First-principles data

We ran Boltzmann equation in the hybrid HSE06 on GaLaTe2 in R-3m, no. 166 (temperature: 300, grain: 20) and found that its average lattice thermal conductivity at 300 K from the Boltzmann transport equation (HSE06) is 0.86 W m⁻¹ K⁻¹, its smallest principal value of the HSE06 BTE lattice thermal conductivity tensor at 300 K is 0.65 W m⁻¹ K⁻¹, its κph anisotropy ratio (max/min, 300 K, HSE06-BTE) is 1.50, its average phonon linewidth-to-frequency ratio at 300 K from the Boltzmann transport equation with HSE06 is 5.13 %, its fractional contribution of the wave-like channel to κph at T = 300 K (BTE, HSE06 force constants) is 9.64 % and its HSE06 mean lattice thermal conductivity κ_lat at 300 K including boundary scattering in 20 nm grains is 0.590 W m⁻¹ K⁻¹.
We ran Boltzmann equation in the hybrid HSE06 on Hg2ZnS3 in Cmc21 (temperature: 300) and found that its average lattice thermal conductivity at 300 K from the Boltzmann transport equation (HSE06) is 1.44 W m⁻¹ K⁻¹, its average phonon linewidth-to-frequency ratio at 300 K from the Boltzmann transport equation with HSE06 is 3.34 % and its fractional contribution of the wave-like channel to κph at T = 300 K (BTE, HSE06 force constants) is 7.58 %.
When In3AlP4 in I-42m (temperature: 300, grain: 20) is calculated with Boltzmann equation in the hybrid HSE06, the average lattice thermal conductivity at 300 K from the Boltzmann transport equation (HSE06) is 38.52 W m⁻¹ K⁻¹, the smallest principal value of the HSE06 BTE lattice thermal conductivity tensor at 300 K is 36.72 W m⁻¹ K⁻¹, the κph anisotropy ratio (max/min, 300 K, HSE06-BTE) is 1.07, the average phonon linewidth-to-frequency ratio at 300 K from the Boltzmann transport equation with HSE06 is 0.54 %, the fractional contribution of the wave-like channel to κph at T = 300 K (BTE, HSE06 force constants) is 0.13 % and the HSE06 mean lattice thermal conductivity κ_lat at 300 K including boundary scattering in 20 nm grains is 2.79 W m⁻¹ K⁻¹.
When BeZnSi2N4 in I-4, no. 82 (temperature: 300, grain: 1) is calculated with Boltzmann equation in the hybrid HSE06, the average lattice thermal conductivity at 300 K from the Boltzmann transport equation (HSE06) is 53.69 W m⁻¹ K⁻¹, the smallest principal value of the HSE06 BTE lattice thermal conductivity tensor at 300 K is 49.44 W m⁻¹ K⁻¹, the κph anisotropy ratio (max/min, 300 K, HSE06-BTE) is 1.26, the average phonon linewidth-to-frequency ratio at 300 K from the Boltzmann transport equation with HSE06 is 0.35 %, the fractional contribution of the wave-like channel to κph at T = 300 K (BTE, HSE06 force constants) is 0.22 % and the κl,avg (grain size 1 nm, 300 K, BTE/HSE06) is 1.50 W m⁻¹ K⁻¹.
When CaAl9HfO18B in P63/m, no. 176 (temperature: 300) is calculated with Boltzmann equation in the hybrid HSE06, the average lattice thermal conductivity at 300 K from the Boltzmann transport equation (HSE06) is 5.53 W m⁻¹ K⁻¹, the smallest principal value of the HSE06 BTE lattice thermal conductivity tensor at 300 K is 4.57 W m⁻¹ K⁻¹, the κph anisotropy ratio (max/min, 300 K, HSE06-BTE) is 1.63, the average phonon linewidth-to-frequency ratio at 300 K from the Boltzmann transport equation with HSE06 is 1.29 % and the fractional contribution of the wave-like channel to κph at T = 300 K (BTE, HSE06 force constants) is 19.12 %.
When YInO3 (yttrium indium oxide) in P63cm, no. 185 (temperature: 300) is calculated with Boltzmann equation in the hybrid HSE06, the average lattice thermal conductivity at 300 K from the Boltzmann transport equation (HSE06) is 11.53 W m⁻¹ K⁻¹, the smallest principal value of the HSE06 BTE lattice thermal conductivity tensor at 300 K is 11.21 W m⁻¹ K⁻¹, the κph anisotropy ratio (max/min, 300 K, HSE06-BTE) is 1.09, the average phonon linewidth-to-frequency ratio at 300 K from the Boltzmann transport equation with HSE06 is 1.96 % and the fractional contribution of the wave-like channel to κph at T = 300 K (BTE, HSE06 force constants) is 5.05 %.
We ran Boltzmann equation in the hybrid HSE06 on Pd2KO3 in R-3m, no. 166 (temperature: 300) and found that its average lattice thermal conductivity at 300 K from the Boltzmann transport equation (HSE06) is 9.13 W m⁻¹ K⁻¹, its smallest principal value of the HSE06 BTE lattice thermal conductivity tensor at 300 K is 2.71 W m⁻¹ K⁻¹, its κph anisotropy ratio (max/min, 300 K, HSE06-BTE) is 4.56, its average phonon linewidth-to-frequency ratio at 300 K from the Boltzmann transport equation with HSE06 is 0.89 % and its fractional contribution of the wave-like channel to κph at T = 300 K (BTE, HSE06 force constants) is 2.87 %.
We ran Boltzmann equation in the hybrid HSE06 on Ga4HgSb4Te in R3m, no. 160 (temperature: 300) (remark: k-mesh untested) and found that its average lattice thermal conductivity at 300 K from the Boltzmann transport equation (HSE06) is 4.57 W m⁻¹ K⁻¹, its smallest principal value of the HSE06 BTE lattice thermal conductivity tensor at 300 K is 1.86 W m⁻¹ K⁻¹ and its κph anisotropy ratio (max/min, 300 K, HSE06-BTE) is 3.18.